First-principles data

| Crystal | Space group | Method | Result |
|---|---|---|---|
| CuScSnSe3 | #40 | r²SCAN | magnetization M 0.0 μB per atom |
| CsZnFeTe3 | #25 | r2SCAN+rVV10 | calculated bandgap energy 0.0 eV |
| Co2Ni7H | #162 | r²SCAN | formation energy 0.0 eV atom⁻¹ |
| PbAs2O6 | #162 | HSEsol | magnetization M 0.0 μB per atom |